Simulation summary

When tetragonal Os4EuSi4 [No. 139] is calculated with r2SCAN, the magnetic moment is 0.7 μB per atom.